Computed values

wurtzite-type Al0.67Sc0.33N(0001) capacitor with Ti-terminated TiN(111) electrodes at zero bias, 8 cation planes thick, ordered alloy with zigzag chains of the rarer cation, rock-salt TiN strained to fit the film, abrupt single-domain model, with Mo in place of the metal of the electrode's first plane at its top interface, polarized away from the top interface, at the interface that the polarization points toward
functional: r2SCAN+rVV10
remark: not checked against measurements; the electrode is strained by up to 5.6%; an electrode reconstructed
number of contacts per unit area between film Sc and electrode Ti atoms: 25.3 per nm²
min. contact length (film Sc to electrode Ti): 2.78 angstrom
average Sc(film)–Ti(electrode) bond length: 3.66 angstrom
number of contacts per unit area between film Al and electrode Ti atoms: 21.7 per nm²
min. contact length (film Al to electrode Ti): 2.95 angstrom
average Al(film)–Ti(electrode) bond length: 2.98 angstrom